When a vacant O site complexed with Cl incorporated on the O sublattice in ZrSiO₄ (zirconium silicate) (I4₁/amd) (in the energetically most favorable arrangement on its migration route) is calculated with PBEsol (remark: not checked against measurements), the lowest principal value of the elastic dipole (positive if it expands the crystal) (charge +3, Fermi level at the valence band top) is 4.2 eV, the middle principal value of the elastic dipole (positive if it expands the crystal) (charge +3, Fermi level at the valence band top) is 14.3 eV and the highest principal value of the elastic dipole (positive if it expands the crystal) (charge +3, Fermi level at the valence band top) is 20.2 eV.
When Au incorporated on the Hf sublattice in HfZrO₄ (HZO) (Pc) (ordered alloy, lowest-energy configuration for each charge state) is calculated with r2SCAN (remark: not checked against measurements), the lowest principal value of the elastic dipole (positive if it expands the crystal) (charge -1, Fermi level at the valence band top) is -7.6 eV, the middle principal value of the elastic dipole (positive if it expands the crystal) (charge -1, Fermi level at the valence band top) is 1.3 eV and the highest principal value of the elastic dipole (positive if it expands the crystal) (charge -1, Fermi level at the valence band top) is 10.1 eV.
When Ti incorporated on the Al sublattice complexed with Li incorporated on the Al sublattice in wurtzite aluminum nitride (charge-state-specific ground-state geometry) is calculated with r2SCAN (remark: not checked against measurements), the lowest principal value of the elastic dipole (positive if it expands the crystal) (charge -1, Fermi level at the valence band top) is -3.6 eV, the middle principal value of the elastic dipole (positive if it expands the crystal) (charge -1, Fermi level at the valence band top) is 12.1 eV and the highest principal value of the elastic dipole (positive if it expands the crystal) (charge -1, Fermi level at the valence band top) is 13.9 eV.
When the H interstitial in zinc-blende SiGe (F4̄3m) (atomically ordered alloy, minimum-energy site along the migration pathway) is calculated with HSE06 (remark: not checked against measurements), the lowest principal value of the elastic dipole (positive if it expands the crystal) (charge -1, Fermi level at the valence band top) is -0.4 eV, the middle principal value of the elastic dipole (positive if it expands the crystal) (charge -1, Fermi level at the valence band top) is 1.4 eV and the highest principal value of the elastic dipole (positive if it expands the crystal) (charge -1, Fermi level at the valence band top) is 1.4 eV.
We ran r2SCAN on N incorporated on the O sublattice in rhombohedral lanthanum aluminate (R3̄c) (charge-state-specific ground-state geometry) (remark: rough, as the host's stress is far from linear; the supercell may bias an open shell's anisotropy; not checked against measurements) and found that its lowest principal value of the elastic dipole (positive if it expands the crystal) (charge 0) is -0.4 eV, its middle principal value of the elastic dipole (positive if it expands the crystal) (charge 0) is 3.7 eV and its highest principal value of the elastic dipole (positive if it expands the crystal) (charge 0) is 5.6 eV.
When Sn incorporated on the Ga sublattice in beta-gallium oxide (charge-state-specific ground-state geometry) is calculated with r2SCAN (remark: not checked against measurements), the lowest principal value of the elastic dipole (positive if it expands the crystal) (charge +1, Fermi level at the valence band top) is 5.8 eV, the middle principal value of the elastic dipole (positive if it expands the crystal) (charge +1, Fermi level at the valence band top) is 7.6 eV and the highest principal value of the elastic dipole (positive if it expands the crystal) (charge +1, Fermi level at the valence band top) is 8.4 eV.
We ran HSE06 on a C self-interstitial in 4H-silicon carbide (P6₃mc) (charge-state-specific ground-state geometry) (remark: the spin is unsure; not checked against measurements) and found that its lowest principal value of the elastic dipole (positive if it expands the crystal) (charge 0) is 11.3 eV, its middle principal value of the elastic dipole (positive if it expands the crystal) (charge 0) is 13.6 eV and its highest principal value of the elastic dipole (positive if it expands the crystal) (charge 0) is 32.2 eV.
We ran r2SCAN on O on As's site in zinc-blende AlAs (F-43m) (in its lowest form at each charge) (remark: not checked against measurements) and found that its lowest principal value of the elastic dipole (positive if it expands the crystal) (charge -1, Fermi level at the valence band top) is -18.1 eV, its middle principal value of the elastic dipole (positive if it expands the crystal) (charge -1, Fermi level at the valence band top) is -14.9 eV and its highest principal value of the elastic dipole (positive if it expands the crystal) (charge -1, Fermi level at the valence band top) is -1.9 eV.
When Li incorporated on the Ga sublattice complexed with F incorporated on the N sublattice in hexagonal gallium nitride (charge-state-specific ground-state geometry) is calculated with HSEsol (remark: not checked against measurements), the lowest principal value of the elastic dipole (positive if it expands the crystal) (charge +1, Fermi level at the valence band top) is 2.5 eV, the middle principal value of the elastic dipole (positive if it expands the crystal) (charge +1, Fermi level at the valence band top) is 9.1 eV and the highest principal value of the elastic dipole (positive if it expands the crystal) (charge +1, Fermi level at the valence band top) is 10.0 eV.
When Pb on Zr's site in monoclinic ZrO2 (P21/c) (in its lowest form at each charge) is calculated with HSEsol (remark: not checked against measurements), the lowest principal value of the elastic dipole (positive if it expands the crystal) (charge -2, Fermi level at the valence band top) is 14.4 eV, the middle principal value of the elastic dipole (positive if it expands the crystal) (charge -2, Fermi level at the valence band top) is 20.3 eV and the highest principal value of the elastic dipole (positive if it expands the crystal) (charge -2, Fermi level at the valence band top) is 28.2 eV.
We ran r2SCAN on Cu on Zn's site next to interstitial H in wurtzite ZnO (P63mc) (in its lowest form at each charge) (remark: not checked against measurements) and found that its lowest principal value of the elastic dipole (positive if it expands the crystal) (charge +1, Fermi level at the valence band top) is 3.9 eV, its middle principal value of the elastic dipole (positive if it expands the crystal) (charge +1, Fermi level at the valence band top) is 9.2 eV and its highest principal value of the elastic dipole (positive if it expands the crystal) (charge +1, Fermi level at the valence band top) is 9.6 eV.
When a single vacancy in hcp cobalt (P6₃/mmc) (in the energetically most favorable arrangement on its migration route) is calculated with RPBE (remark: this method missed its lab check), the lowest principal value of the elastic dipole (positive if it expands the crystal) is -4.1 eV, the middle principal value of the elastic dipole (positive if it expands the crystal) is -4.1 eV and the highest principal value of the elastic dipole (positive if it expands the crystal) is -3.1 eV.